Compound	Symmetry	Case	Theory	Remark	Result	expt.
P15S2	Pc	-	the single-layer tool (HSE06, on r²SCAN+rVV10's structure)	-	band gap of a free layer in HSE06 1.83 eV	-
Ru$_{2}$HfSi (ruthenium hafnium silicide)	Fm$\bar{3}$m	elements: metals	r2SCAN	-	energy of the cheapest swap of two unlike atoms 1.21 eV	-
alpha-alumina	R$\bar{3}$c	temperature: 300	Boltzmann equation in PET-MAD, on a structure that the potential relaxed and DFT didn't	-	mean lattice thermal conductivity at 300 K by the Boltzmann equation in a learned potential 31.28 W/(m K); lattice thermal conductivity in its best direction at 300 K by the Boltzmann equation in a learned potential 33.92 W/(m K); lattice thermal conductivity in its worst direction at 300 K by the Boltzmann equation in a learned potential 29.96 W/(m K); ratio of the best direction's lattice thermal conductivity to the worst's at 300 K by the Boltzmann equation in a learned potential 1.13; mean lattice thermal conductivity with one isotope of each element at 300 K by the Boltzmann equation in a learned potential 31.32 W/(m K); mean width of the phonons, as a share of their frequency, at 300 K by the Boltzmann equation in a learned potential 0.84 %	thermal conductivity 35 W/(m K) (trigonal)
Cd$_{30}$SiSe$_{32}$	P$\bar{4}$3m	-	r²SCAN+rVV10	-	shear modulus 14 GPa; Young's modulus 39 GPa	-
Ta$_{2}$O$_{5}$ (tantalum pentoxide)	I4$_{1}$/amd	-	r2SCAN	-	density 7.60 g/cm³; energy above competing phases -108 meV/atom; cohesive energy 7.39 eV/atom	Ta2O5 (orthorhombic): density 8.02 g/cm³ (theoretical density); Ta2O5 (rhombic): cohesive energy 7.1745 eV per atom (0 K)
HfAl$_{4}$C$_{4}$ (hafnium aluminum carbide)	P$\bar{3}$m1	-	r2SCAN	-	density 5.28 g/cm³; energy above competing phases 15 meV/atom; cohesive energy 6.09 eV/atom	-
Mg2C3	Pnnm	-	r2SCAN	-	shear modulus 49 GPa; Young's modulus 127 GPa	-
Ca4GdCdTh3Br23	Pm	-	r²SCAN+rVV10	the magnetic order is undecided	largest atomic moment 6.99 μB; magnetisation 0.09 T; lead of parallel spins over the best other order -1 meV per magnetic atom	-
ordered Co$_{3}$Ir$_{2}$ZnGa$_{3.5}$Al$_{0.5}$	C2/m	-	PBEsol	-	density 11.88 g/cm³; energy above competing phases 29 meV/atom; states at Fermi level 0.28 per eV per atom	-
Ca2PtO4	P-62m	-	HSE06	-	calculated least direct gap 2.96 eV	-
BeAl2GeN4	Pc	-	r2SCAN	-	formation energy -1.18 eV per atom	-
Mg4Nb2O9	P-3c1	-	r2SCAN	-	density 4.41 g/cm³; energy above competing phases -15 meV/atom; cohesive energy 6.01 eV/atom	-
Nb$_{6}$AsSe$_{2}$	Pnnm	-	r2SCAN	-	volume 17.3 Å³ per atom	-
Nb2O3	C2/c	-	r2SCAN	-	density 6.69 g/cm³; cohesive energy 6.68 eV/atom; states at Fermi level 0.37 per eV per atom	-
YbIr$_{3}$B (ytterbium iridium boride)	Pm$\bar{3}$m	-	r2SCAN	-	volume 14.6 Å³ per atom	-
Sc2Fe3Al	R-3m	-	r2SCAN	-	mean energy of a set of vacancies 2.44 eV	-
LiBaAlAs2	Fddd	-	the study of doping limits (r²SCAN, against HSE06's band edges)	-	p-type doping limit above the valence-band top 0.09 eV; n-type doping limit below the conduction-band bottom -0.21 eV	-
diamond-cubic Ge	Fd-3m	-	r2SCAN	-	net magnetic moment 0.00 μB per atom	-
Rb2SnO3	Cmcm	-	r2SCAN	-	volume 19.1 Å³ per atom	-
Cu2ZnSiS4	C2/m	(10-1) surface	r²SCAN+rVV10	-	ionization potential 5.14 eV	-
SrLa$_{16}$Au$_{24}$Al$_{7}$ intermetallic	Cm	-	r2SCAN	-	bulk modulus 74 GPa	-
KMoTe2	P-1	-	r²SCAN+rVV10	-	volume 27.0 Å³ per atom	-
Ti2GeO6	Ibam	-	HSEsol	-	formation energy -2.68 eV per atom	-
Ba$_{4}$Ti$_{3}$O$_{10}$ (barium titanium oxide)	C2/c	-	r2SCAN	-	shear modulus 24 GPa; Young's modulus 63 GPa	-
Pr2PdHfO7	Imma	-	r2SCAN	4f levels left out	calculated band gap 0.95 eV	-
MgCd2Zn2Se5	I-4m2	-	HSE06	-	calculated least direct gap 2.09 eV; calculated band gap with spin-orbit coupling 1.96 eV	-
Be$_{3}$WN$_{4}$ (beryllium tungsten nitride)	Pmn2$_{1}$	vanadium replacing Be	the study of a defect (r²SCAN, against HSE06's band edges)	-	defect's formation energy in mid-gap, under the growth that favours it 1.50 eV	-
K$_{2}$CoSi$_{3}$O$_{9}$(10$\bar{1}$2) surface	P6$_{3}$/m	on: anion	r²SCAN+U	-	adsorption energy of H on an anion -2.97 eV	-
Si7C7F	P-3m1	-	HSE06	-	calculated least direct gap 3.79 eV	-
ZnGa$_{2}$SiAs$_{4}$(102) surface	I$\bar{4}$2m	-	r2SCAN	-	surface energy 0.76 J/m²	-
ordered CuIn$_{0.5}$Al$_{0.5}$Te$_{2}$	I$\bar{4}$	-	DD-RSH-CAM with spin-orbit coupling	-	calculated excess of the least direct gap over the band gap by DD-RSH-CAM 0.00 eV	-
Ta5C4H	I4/m	(001) surface	r2SCAN	-	adsorption energy of whole NH3 in r2SCAN -1.10 eV	-